Simulation summary

## Al2Ba3O8Pu (space group P-3m1, #164)
r²SCAN+U results
n(Ba 5p) per atom summed over filled states: 5.9
mean energy of the filled barium 5p states measured from the valence band edge: -11.30 eV
n(Al 3p) per atom summed over filled states: 0.8
mean energy of the filled aluminum 3p states measured from the valence band edge: -3.15 eV
n(Pu 6d) per atom summed over filled states: 1.6
mean energy of the filled plutonium 6d states measured from the valence band edge: -3.57 eV

## CuNiPdPt (space group I-4m2, #119)
r²SCAN results
n(Cu 3d) per atom summed over filled states: 9.7
centroid of the occupied Cu 3d PDOS (EF = 0): -2.40 eV

## ThTiAsO (space group P4/nmm)
r²SCAN results
n(Th 6d) per atom summed over filled states: 1.9
centroid of the occupied Th 6d PDOS (EF = 0): -4.78 eV
n(Th 5f) per atom summed over filled states: 0.6
centroid of the occupied Th 5f PDOS (EF = 0): -3.78 eV
n(Ti 3d) per atom summed over filled states: 3.0
centroid of the occupied Ti 3d PDOS (EF = 0): -1.57 eV

## Ba2PtGe (space group P21/m)
r²SCAN results
n(Ge 4p) per atom summed over filled states: 3.8
centroid of the occupied Ge 4p PDOS (EF = 0): -2.01 eV

## Ag2Zn8Ga (space group C2/m)
r²SCAN results
n(Ga 4p) per atom summed over filled states: 3.4
centroid of the occupied Ga 4p PDOS (EF = 0): -4.01 eV

## TlSr2TaO6 (space group P21/c)
r²SCAN results
n(O 2p) per atom summed over filled states: 5.1
mean energy of the filled oxygen 2p states measured from the valence band edge: -1.72 eV

## Rb2ZrSe3 (space group Cmcm)
r²SCAN+rVV10 results
n(Rb 4p) per atom summed over filled states: 6.0
mean energy of the filled rubidium 4p states measured from the valence band edge: -10.79 eV
n(Zr 4d) per atom summed over filled states: 2.7
n(Se 4p) per atom summed over filled states: 4.9
mean energy of the filled selenium 4p states measured from the valence band edge: -1.72 eV

## Cs2PbNp3S8 (space group R3m)
r²SCAN+rVV10 results
n(Np 5f) per atom summed over filled states: 3.9
mean energy of the filled neptunium 5f states measured from the valence band edge: -0.75 eV
n(S 3p) per atom summed over filled states: 4.6
mean energy of the filled sulfur 3p states measured from the valence band edge: -1.95 eV